Calculated properties

At the v2-sregTM level, a (001)-oriented Mg1 Pt1 Sc1 surface (space group Pnma) (16.5-Å-thick slab) shows a density of states within about 0.2 eV of the Fermi level of 0.635 states/eV per atom.